DFT results

| formula | system | functional | remark | d(Al_ads–Ti_surf), shortest [Å] | d(C_ads–Ti_surf), shortest [Å] | d(H_ads–Ti_surf), shortest [Å] | r(Al–C) within the adsorbate [Å] | length of the longest C-H bond within the adsorbed species [Å] | r(Al–H) within the adsorbate [Å] |
|---|---|---|---|---|---|---|---|---|---|
| AlH(CH3) adsorbed on Al-terminated Al3Ti(110) precovered with 17.9 Ti per nm² | 1.4 nm² cell | rev-vdW-DF2 | the program warned about an electronic state | 2.63 | 2.48 | 1.96 | 2.16 | 1.12 | 1.99 |